Y6P3TeSe2 [C2/m]
functional: r2SCAN+D3(BJ)
calculated energy band gap: 0.00 eV

Nb2SiC [P6_3/mmc], same cell size and shape as Nb2GaC
functional: HSE06
calculated energy band gap: 0.00 eV

Ge3Si2C [P3m1], +0.5% (10-10) biaxial strain
functional: PBEsol
calculated energy band gap: 0.00 eV

Mn2FeAl [F-43m]
functional: HSE06
calculated energy band gap: 0.00 eV

tetragonal rutile SnO2, -2% (110) biaxial strain
functional: mBEEF
calculated energy band gap: 2.09 eV
experimental value: SnO2 (P42/mnm): band gap = 3.5 eV (n-type electrode)

CaZnO2 [P3_121]
functional: PBEsol
calculated energy band gap: 2.42 eV

GaNbO4 [C2/m]
functional: DD-RSH-CAM
calculated energy band gap: 6.55 eV

ordered Cs0.2K0.4Rb0.4F [C2/m], -3% strain along the [001] axis, no transverse cell relaxation
functional: revPBE0
calculated energy band gap: 8.82 eV